When the (10-11) surface of Fe2Co3 (R-3m) (8.5 Å film) is calculated with r2SCAN (remark: not the ground state), the magnetic moment is 2.2 μB per atom.
We ran r2SCAN+D3(BJ) on the neutral Va_{In} defect (next to 2 As and 2 N) in In₂Al₂NAs₃ (#38) (32-atom cell, from the pure elements) and found that its formation energy is 2.5 eV.
When Lu substituting for Mg in MgAl2O4 spinel (Fd-3m) (1 in 8) is calculated with r2SCAN+rVV10 (remark: doubtful), the net spin moment of the cell is 0.179 μB and the largest spin moment on one atom is 0.002 μB.
We ran r2SCAN on the Mn_{Co} defect in LaCoC₂ (#9) (1 in 8) (remark: doubtful: the moment doesn't fit the electron count, so bands are partly filled on this k-mesh) and found that its net spin moment of the cell is 2.158 μB and its largest spin moment on one atom is 2.623 μB.
When CdPbTa₂O₇ (#74) is calculated with PBEsol, the energy of mixing from Pb2Ta2O7 and Cd2Ta2O7 in the Fd-3m structure is -33.88 meV/atom.
When Co₄CuPt₃Ni₆ (#1) is calculated with MACE-MPA-0 (machine-learned potential), the transverse speed of sound in a polycrystal is 2.786 km/s and the elastic Debye temperature is 402.5 K.
We ran HSE12 on the (11-20) surface of TlCdCrCl6 (P312) (9.7 Å film) and found that its electron affinity is 4.8 eV.
When a nanosheet of PbGe₂Br₆ (#12) (3 layers) is calculated with LDA (remark: doubtful), the hole mass (harmonic mean over directions) is 1.295 m_e.
We ran r2SCAN on the neutral Va_{Ni} defect in MgScNi (#123) (24-atom cell) and found that its mean outward shift of the defect site's first shell of neighbours is -0.004 Å and its largest shift of a host atom is 0.195 Å.
We ran r2SCAN on the (110) surface of RhO2 (Pa-3) (3.4 Å film) and found that its work function is 5.5 eV.
When a neutral N vacancy (site 3 of 5) in Ga2Al4N5As (Cm) (24-atom cell, from the pure elements) is calculated with PET-OMAD-S (machine-learned potential), the formation energy is 2.5 eV.
When Mo2CoNi3Si6 (Pm) is calculated with r2SCAN, the volume is 14 Å³ per atom.
When the neutral Va_{Al} defect (next to 1 Al, 2 As and 4 Sb) in Al₂AsSb (#8) (32-atom cell) is calculated with HSE06, the density of states within about 0.4 eV of the Fermi level is 0.265 states/eV per atom.
When Sr₈Pd₅Au (#82) is calculated with PBEsol, the density of states within about 0.4 eV of the Fermi level is 0.468 states/eV per atom.
We ran PBEsol on a (101̄0)-oriented film of Mn₂Ge (about 14 Å thick, with Fe for the outermost Mn) and found that its magnetic moment is 1.5 μB per atom.
We ran HSE06 on Ti5Pt3Ni2Ge5 (C2) and found that its computed widest gap near the Fermi level is 1.035 eV and its computed gap between filled and empty levels is 1.035 eV.
When the Ag_{Pd} defect in L12 PdCu₃ (1 in 8) is calculated with AM05, the density of states within about 0.4 eV of the Fermi level is 0.320 states/eV per atom.
We ran PBEsol on a vanadium substitutional on tin in stannite Cu₂CdSnS₄ (#121) (1 in 4) and found that its computed gap between filled and empty levels is 0.000 eV.
When the neutral Fᵢ defect in Sc₂IrO₆ (#136) (36-atom cell) is calculated with LDA, the density of states within about 0.4 eV of the Fermi level is 0.562 states/eV per atom.
When Cu substituting for Au (next to 4 Au and 8 Pd) in TiPd4Au3 (C2/m) (1 in 12) is calculated with PBEsol, the density of states within about 0.4 eV of the Fermi level is 0.531 states/eV per atom.
When the (100) Sn₂Ge₃SeTe₄ surface (#44) (8.4 Å film) is calculated with r2SCAN (remark: doubtful: it includes the strain energy of another functional's geometry), the surface energy is 0.1 J/m².
When IrO₂ (#136) is calculated with HSEsol, the density of states within about 0.4 eV of the Fermi level is 0.355 states/eV per atom.
We ran r2SCAN on the (11-20) surface of FeCo7 (P-6m2) (4.9 Å film) and found that its work function is 4.5 eV.
When Sb₆S₄Se₂Te₃ (#8) is calculated with r2SCAN+D3(BJ), the volume is 28 Å³ per atom.